| crystal | system | method | remark | result |
|---|---|---|---|---|
| pristine Mo(110) | reaction MoO2Cl2 → MoO2Cl* + Cl* at a full inhibitor layer of butanoic acid (bound by nPrCOOH → C4H7O* + O* + ½ H2; 3.9 per nm²), cell footprint 1.54 nm² | optB88-vdW//r2SCAN+rVV10 | not checked against measurements; the inhibitors move aside, over an unknown barrier | final-state energy with products adsorbed, relative to reactants at infinite separation -1.34 eV |
| β-Si3N4(0001) surface with 6.0 NH2 and 6.0 NH groups per nm² | Al atom (in C2H7AlN; bonded to N and C, and to 3 N of the surface) of the adsorbed product of the step N-AlEt2* + NH3 → N-AlEt(NH2)* + C2H6 (earlier: AlEt3 monomer binds at N-H and loses Et as C2H6), at a coverage of 0.67/nm² | HSE06 ΔSCF on r2SCAN+rVV10 geometries | not checked against measurements; the product may have lower forms | Al 2p3/2 core-level shift relative to Al bonded to 3 C in gas-phase AlEt3 -1.98 eV |
| m-hafnium oxide | nearest-neighbor Ti_Hf–V_O pair, charge 0, spin 1, on the O site with 3 Hf at a mean 2.08 Å, about C1 symmetry, nucleus: Ti with 6 O at 2.04 to 2.26 Å, part of the defect and with the most spin | r2SCAN on HSE06 geometries | transition-metal guests' couplings missed their lab check; the orbital term is left out, and may be large; in a test radical the isotropic part was over 25% off the all-electron value | anisotropic HFCC b(⁴⁷Ti) in A∥ = A_iso + 2b 7.42 MHz |
| HfO2 in the polar orthorhombic Pca2_1 structure with La replacing 3.12% and Gd replacing 3.12% of the cations, charge-balanced by vacancies on 1.56% of the O sites | fully relaxed Hf30LaGdO63 supercell, one special quasi-random structure | DFT (PBEsol) | not checked against measurements | bulk modulus (Voigt–Reuss–Hill average) 205 GPa; GH 104 GPa |